Simulation summary

HSE06 run on HgMg3S2SeTe (Cm) (remark: doubtful) finished: direction-averaged hole mass mh (harmonic mean) = 0.650 m0
r2SCAN run on Zn2Be2Te3S (Pm) finished: direction-averaged hole mass mh (harmonic mean) = 0.412 m0, frequency of the highest optical mode at Γ in the computed cell = 523.6 cm⁻¹, enthalpy of mixing ΔH_mix from the Pmn21 end members BeZnTe2 and BeZnS2 = 60.46 meV atom⁻¹
r2SCAN+D4 run on Mg2Se3S (Pm) (remark: doubtful) finished: direction-averaged hole mass mh (harmonic mean) = 0.580 m0
r2SCAN run on Al2MgGeN4 (I-4) (remark: doubtful) finished: direction-averaged hole mass mh (harmonic mean) = 1.522 m0
MGGAC run on Cd2Cl3Br (Pmm2) finished: direction-averaged hole mass mh (harmonic mean) = 0.955 m0
MS0 run on In3P2As (Imm2) finished: direction-averaged hole mass mh (harmonic mean) = 0.118 m0
r2SCAN run on Mg3CaC6 (Pm) finished: direction-averaged hole mass mh (harmonic mean) = 1.425 m0, frequency of the highest optical mode at Γ in the computed cell = 1767 cm⁻¹, enthalpy of mixing ΔH_mix from the Pnnm end members Mg2C3 and Ca2C3 = 23.9 meV atom⁻¹
vdW-DF2 run on MoCs2Cl5 (P4/mmm) (remark: not the ground state; doubtful) finished: direction-averaged hole mass mh (harmonic mean) = 2.506 m0
MS1 run on TaPb2ScO6 (Amm2) finished: direction-averaged hole mass mh (harmonic mean) = 0.620 m0
PBEsol run on BaHfN2 (I-42d) finished: direction-averaged hole mass mh (harmonic mean) = 0.798 m0, modulus of rigidity (Hill average) = 30.47 GPa, VRH-averaged elastic modulus E = 82.11 GPa, elastic modulus C11 = 187.3 GPa, elastic modulus C12 = 68.57 GPa, elastic modulus C13 = 75.63 GPa
PBEsol run on Cs2Rb2OIBr (I4mm) (remark: doubtful) finished: direction-averaged hole mass mh (harmonic mean) = 1.337 m0
PBEsol+D3(BJ) run on GaCu2BTe4 (I-4) finished: direction-averaged hole mass mh (harmonic mean) = 0.189 m0
PBEsol run on BiSbO4 (Cm) (remark: doubtful) finished: direction-averaged hole mass mh (harmonic mean) = 1.210 m0
r2SCAN run on Sc2B2O4SeS (Cm) (remark: doubtful) finished: direction-averaged hole mass mh (harmonic mean) = 0.808 m0
HSE06+D3(BJ) run on Ga2In2TeSe2S (Cm) finished: direction-averaged hole mass mh (harmonic mean) = 0.312 m0, modulus of rigidity (Hill average) = 19.95 GPa, VRH-averaged elastic modulus E = 49.59 GPa, frequency of the highest optical mode at Γ in the computed cell = 299.1 cm⁻¹, enthalpy of mixing ΔH_mix from the Cm end members In4TeSe2S and Ga4TeSe2S = 12.18 meV atom⁻¹, VRH Poisson's ratio = 0.243
r2SCAN+D3(BJ)-ATM run on InGa2B2As5 (Imm2) finished: direction-averaged hole mass mh (harmonic mean) = 0.142 m0, enthalpy of mixing ΔH_mix from the Imm2 end members InGa4As5 and InB4As5 = 68.21 meV atom⁻¹
AM05 run on Mg4S2SeTe (C2/m) (remark: doubtful) finished: direction-averaged hole mass mh (harmonic mean) = 0.338 m0
PBEsol run on CdV2Cl6 (C2/m) (remark: not the ground state; doubtful) finished: direction-averaged hole mass mh (harmonic mean) = 5.140 m0
r2SCAN run on Pb3SeO4I2 (Amm2) finished: direction-averaged hole mass mh (harmonic mean) = 0.791 m0
PBEsol run on WMoSr2O8 (I-4) finished: direction-averaged hole mass mh (harmonic mean) = 2.425 m0, modulus of rigidity (Hill average) = 33.00 GPa, VRH-averaged elastic modulus E = 85.86 GPa, frequency of the highest optical mode at Γ in the computed cell = 913.6 cm⁻¹, enthalpy of mixing ΔH_mix from the I41/a end members SrWO4 and SrMoO4 = 0.170 meV atom⁻¹, VRH Poisson's ratio = 0.301
TASK run on Si2TeS3 (C2) finished: direction-averaged hole mass mh (harmonic mean) = 1.699 m0
mBEEF run on WMoO6 (R3m) (remark: doubtful) finished: direction-averaged hole mass mh (harmonic mean) = 1.751 m0
r2SCAN+D3(BJ) run on RhLi2O2F (P-3m1) (remark: doubtful) finished: direction-averaged hole mass mh (harmonic mean) = 5.189 m0
r2SCAN+D3(BJ) run on BiZn2SbO6 (R-3) finished: direction-averaged hole mass mh (harmonic mean) = 1.213 m0